Calculated properties

* monoclinic Y₂BeAlBO₇ (space group P2₁): r²SCAN + SOC spin splitting of the valence band 17 meV, VB spin-splitting coefficient α 0.14 eV Å, SOC-induced conduction-band spin splitting 0.00 meV
* monoclinic Cs₃TlCe₂Se₆ (space group C2/m): r²SCAN + SOC spin splitting of the valence band 0.00 meV, VB spin-splitting coefficient α 0.00 eV Å, SOC-induced conduction-band spin splitting 0.00 meV, conduction-band spin-splitting coefficient α 0.00 eV Å
* orthorhombic Cs₂RbGaBi₂ (space group Ibam): r²SCAN + SOC spin splitting of the valence band 0.00 meV, VB spin-splitting coefficient α 0.00 eV Å, SOC-induced conduction-band spin splitting 0.00 meV, conduction-band spin-splitting coefficient α 0.00 eV Å
* Ca₃Al₂Ge₃O₁₂ garnet: r²SCAN + SOC spin splitting of the valence band 0.00 meV, VB spin-splitting coefficient α 0.00 eV Å, SOC-induced conduction-band spin splitting 0.00 meV, conduction-band spin-splitting coefficient α 0.00 eV Å
* monoclinic KCaZnBr₅ (space group C2/c): r²SCAN + SOC spin splitting of the valence band 0.00 meV, VB spin-splitting coefficient α 0.00 eV Å, SOC-induced conduction-band spin splitting 0.00 meV, conduction-band spin-splitting coefficient α 0.00 eV Å
* beta-AgVO3 (space group C2/m): r²SCAN + SOC spin splitting of the valence band 0.00 meV, VB spin-splitting coefficient α 0.00 eV Å, SOC-induced conduction-band spin splitting 0.00 meV, conduction-band spin-splitting coefficient α 0.00 eV Å
* monoclinic Ba₇In₂Se₆F₈ (space group C2/m): r²SCAN + SOC spin splitting of the valence band 0.00 meV, VB spin-splitting coefficient α 0.00 eV Å, SOC-induced conduction-band spin splitting 0.00 meV, conduction-band spin-splitting coefficient α 0.00 eV Å
* orthorhombic K₂Zn₅P₄ (space group Cmcm): r²SCAN + SOC spin splitting of the valence band 0.00 meV, VB spin-splitting coefficient α 0.00 eV Å, SOC-induced conduction-band spin splitting 0.00 meV, conduction-band spin-splitting coefficient α 0.00 eV Å
* trigonal MgZn₄Se₅ (space group P3m1): r²SCAN + SOC spin splitting of the valence band 0.00 meV, SOC-induced conduction-band spin splitting 0.00 meV
* monoclinic LaMgAuTe₃ (space group P2₁/m): r²SCAN + SOC spin splitting of the valence band 0.00 meV, VB spin-splitting coefficient α 0.00 eV Å, SOC-induced conduction-band spin splitting 0.00 meV, conduction-band spin-splitting coefficient α 0.00 eV Å
* rhombohedral CsLiB₂Br₈ (space group R-3): r²SCAN + SOC spin splitting of the valence band 0.00 meV, VB spin-splitting coefficient α 0.00 eV Å, SOC-induced conduction-band spin splitting 0.00 meV, conduction-band spin-splitting coefficient α 0.00 eV Å
* orthorhombic Cs₂AuH (space group Cmcm): r²SCAN + SOC spin splitting of the valence band 0.00 meV, VB spin-splitting coefficient α 0.00 eV Å, SOC-induced conduction-band spin splitting 0.00 meV, conduction-band spin-splitting coefficient α 0.00 eV Å
* orthorhombic Rb₂AgBrF₈ (space group Immm): r²SCAN + SOC spin splitting of the valence band 0.00 meV, VB spin-splitting coefficient α 0.00 eV Å, SOC-induced conduction-band spin splitting 0.00 meV, conduction-band spin-splitting coefficient α 0.00 eV Å
* orthorhombic KBi(SO₄)Cl₂ (space group P2₁2₁2₁): r²SCAN + SOC spin splitting of the valence band 0.00 meV, SOC-induced conduction-band spin splitting 37 meV
* hexagonal SbTeCl (space group P6₃mc): r²SCAN + SOC spin splitting of the valence band 120 meV, VB spin-splitting coefficient α 1.1 eV Å, SOC-induced conduction-band spin splitting 0.00 meV, conduction-band spin-splitting coefficient α 0.15 eV Å
* monoclinic GaCl (gallium monochloride) (space group C2/m): r²SCAN + SOC spin splitting of the valence band 0.00 meV, VB spin-splitting coefficient α 0.00 eV Å, SOC-induced conduction-band spin splitting 0.00 meV, conduction-band spin-splitting coefficient α 0.00 eV Å